DFT results

[r2SCAN meta-GGA] HoRhIn (space group P-62m), (11-21)-oriented surface (remark: on the RhIn side of (11−21), O next to Ho, H to Ho and Rh): r2SCAN H2O* dissociation barrier = 0.14 eV, energy of dissociatively adsorbed H2O with adjacent fragments, using the r²SCAN functional = -2.15 eV, H2O dissociation TS energy (r2SCAN) = -0.783 eV
[r2SCAN meta-GGA] chromium aluminum carbide MAX phase, (10-10)-oriented surface (remark: on (10−10), O nearest to Al, H to Cr): r2SCAN H2O* dissociation barrier = 0.74 eV, r2SCAN H2O(g) dissociative chemisorption barrier = 0.10 eV, H2O dissociation TS energy (r2SCAN) = 0.098 eV
[r2SCAN meta-GGA] MoIr2 (space group Pnma), (0 1 0)-oriented surface (remark: on (010), O next to Mo, H to Ir and Mo): r2SCAN H2O* dissociation barrier = 0.58 eV, H2O dissociation TS energy (r2SCAN) = -0.33 eV
[r2SCAN meta-GGA] GeNb3Te6 (space group Pnma), (0 1 0)-oriented surface (remark: on (010), O next to Te, H to Nb and Te): r2SCAN H2O* dissociation barrier = 2.50 eV, r2SCAN H2O(g) dissociative chemisorption barrier = 2.40 eV, energy of dissociatively adsorbed H2O with adjacent fragments, using the r²SCAN functional = 1.90 eV, H2O dissociation TS energy (r2SCAN) = 2.398 eV
[r2SCAN meta-GGA] RhPb2 (space group I4/mcm), (1 1 0)-oriented surface (remark: on (110), O next to Pb, H to Rh): r2SCAN H2O* dissociation barrier = 1.02 eV, r2SCAN H2O(g) dissociative chemisorption barrier = 0.76 eV, energy of dissociatively adsorbed H2O with adjacent fragments, using the r²SCAN functional = 0.00 eV, H2O dissociation TS energy (r2SCAN) = 0.765 eV
[r2SCAN meta-GGA] Ta8Sn (space group R-3), (10-10)-oriented surface (remark: on (10−10), next to Ta): r2SCAN H2O* dissociation barrier = 0.27 eV, H2O dissociation TS energy (r2SCAN) = -0.684 eV, energy of dissociatively adsorbed H2O with adjacent fragments, using the r²SCAN functional = -3.10 eV
[r2SCAN meta-GGA] Sc3NiGe2 (space group Pnma), (010) surface (remark: on (010), O next to Sc, H to Ni and Sc): r2SCAN H2O* dissociation barrier = 0.02 eV, H2O dissociation TS energy (r2SCAN) = -1.245 eV, energy of dissociatively adsorbed H2O with adjacent fragments, using the r²SCAN functional = -3.80 eV
[r2SCAN meta-GGA] HfZr7 (space group Immm), (0 1 0)-oriented surface (remark: on the Zr side of (010), nearest to Zr): r2SCAN H2O* dissociation barrier = 0.08 eV
[r2SCAN meta-GGA] ScTl3 (space group Pm-3m), (1 1 1)-oriented surface (remark: on (111), O next to Sc, H to Sc and Tl): r2SCAN H2O* dissociation barrier = 0.83 eV, H2O dissociation TS energy (r2SCAN) = -0.014 eV
[r2SCAN meta-GGA] MnP-type NiSi (space group Pnma), (011) surface (remark: on (011), nearest to Si): r2SCAN H2O* dissociation barrier = 0.36 eV, H2O dissociation TS energy (r2SCAN) = -0.127 eV
[r2SCAN meta-GGA] HfZr2N (space group Cmc21), (0 1 0)-oriented surface (remark: on (010), O next to Zr, H to Hf and Zr): r2SCAN H2O* dissociation barrier = 0.13 eV, H2O dissociation TS energy (r2SCAN) = -0.981 eV
[r2SCAN meta-GGA] TlZrTe2 (space group P-3m1), (0001)-oriented surface (remark: on (0001), O next to Tl, H to Te): r2SCAN H2O* dissociation barrier = 1.61 eV, r2SCAN H2O(g) dissociative chemisorption barrier = 1.27 eV, energy of dissociatively adsorbed H2O with adjacent fragments, using the r²SCAN functional = 1.27 eV, H2O dissociation TS energy (r2SCAN) = 1.271 eV
[r2SCAN meta-GGA] CrSi2-type HfSn2, (0001)-oriented surface (remark: on (0001), O next to Hf, H to Hf and Sn): r2SCAN H2O* dissociation barrier = 0.53 eV, H2O dissociation TS energy (r2SCAN) = -0.491 eV, energy of dissociatively adsorbed H2O with adjacent fragments, using the r²SCAN functional = -1.48 eV
[r2SCAN meta-GGA] NiAs-type platinum monobismuthide (space group P63/mmc), (11-20)-oriented surface (remark: on (11−20), O next to Bi, H to Pt): r2SCAN H2O* dissociation barrier = 1.11 eV, r2SCAN H2O(g) dissociative chemisorption barrier = 0.84 eV, energy of dissociatively adsorbed H2O with adjacent fragments, using the r²SCAN functional = 0.23 eV, H2O dissociation TS energy (r2SCAN) = 0.84 eV
[r2SCAN meta-GGA] NbRh (space group P4/mmm), (101) surface (remark: on (101), O next to Nb, H to Nb and Rh): r2SCAN H2O* dissociation barrier = 0.27 eV, energy of dissociatively adsorbed H2O with adjacent fragments, using the r²SCAN functional = -2.52 eV
[r2SCAN meta-GGA] CuAu-ordered InAlAs2 (space group P-4m2), (1 1 2)-oriented surface (remark: on (112), O next to Al, H to As): r2SCAN H2O* dissociation barrier = 0.52 eV, H2O dissociation TS energy (r2SCAN) = -0.69 eV, energy of dissociatively adsorbed H2O with adjacent fragments, using the r²SCAN functional = -1.36 eV